First-principles data

La3ScN2O3 (Cm, monoclinic) was studied in DFT (PBEsol) (remark: doubtful: the cell and its end members may not have kept one structure), where its ΔE_mix vs. C2/m La4N2O3 and C2/m Sc4N2O3 equals 59.11 meV/atom.